Simulation summary

formula & system & functional & remark & result \\
\hline
Zn-doped monoclinic Hf0.5Zr0.5O2 (P21/c) with Zn on 3.12% of cation sites and charge-compensating vacancies on 1.56% of O sites & film constrained in plane to the (001) net of the polar phase, biaxially strained by 0%, own lowest-energy orientation, alloy modeled by one Zr16Hf15ZnO63 SQS & r2SCAN+rVV10 & - & mean Bader charge on Zn atoms 1.37 e; mean Bader charge on Hf atoms 2.72 e; mean Bader charge on Zr atoms 2.68 e; mean Bader charge on O atoms -1.35 e \\
AlN(0001) with its top Al layer fully capped by NH2 and NH3 in a 3:1 ratio & Al atom (bonded to O and 2 C, and to N of the surface) of intact adsorbed AlMe2(OiPr), coverage = 1.00/nm2 & r2SCAN+rVV10 & the slab has an unscreened polarization field & length of the Al–O bond 1.76 Å; length of the Al–C bond 1.98 Å; Al–N bond length to the surface 2.00 Å; z − z(top heavy atom of the adsorbate-free surface) 2.0 Å \\
CH3CCH* → CH3CC* + H* on the Si-terminated NiSi2(111) surface & - & optB88-vdW//rev-vdW-DF2 & the same calculation in rev-vdW-DF2 missed its lab check & barrier height from the adsorbed reactant to the transition state 1.44 eV; E_TS − E(gas-phase reactant) -0.32 eV \\
HfO2 (amorphous, initially bare) after 2-for-1 substitution of F for O at 7.5 O sites per square nanometer & removal of one surface atom as HfF4(g), surface area of 1.20 nm² per cell & r2SCAN+rVV10 & not checked against measurements; a rebuilt layer, which a real surface needn't reach; an upper bound; one patch of a glass that a learned potential made; the slab may be too thin & energy required for removal at the least strongly held site found, any ligands being taken from the surface 3.69 eV \\
bare bixbyite Y2O3(111) & ligand transfer O* + Hacac → O-H* + acac*, which hands acac to a top Y atom (originally bonded to 5 O), 1.94 nm² cell & HSE06-D3(BJ)//r2SCAN+rVV10 & not checked against measurements; a lower path may exist & activation energy from the adsorbed state 0.15 eV; ΔE_TS (relative to the separated reactants) -1.49 eV; energy barrier for the back reaction 1.16 eV \\
surface-bound C2H4 on aluminum-terminated RuAl(100) & - & detailed balance with unit sticking on r2SCAN+rVV10//rev-vdW-DF2 & the same calculation in rev-vdW-DF2 missed its lab check on binding energies & log10(k_des/s⁻¹) at 200 °C 8.2; log10(k_des/s⁻¹) at 300 °C 9.6; log10(k_des/s⁻¹) at 400 °C 10.6 \\
an extra Ga atom in organosilicate glass (SiCOH) with one methyl group to each Si & charge 0, mean over cells' lowest sites & r2SCAN meta-GGA & the glass is a bond-switching model & Q_B(Ga) 0.13 e; total magnetic moment 1 μ_B \\
2H-molybdenum(IV) selenide & As_Mo defect, each chemical potential set to the energy per atom of the pure element & HSE06 hybrid DFT & a hybrid suits this metal reservoir poorly; not checked against measurements & defect formation energy E^f for a mid-gap Fermi level 4.85 eV; defect charge state q (E_F at midgap) -1 e; formation energy at the VBM for charge state 0 4.96 eV; formation energy at the VBM for charge state -1 5.56 eV \\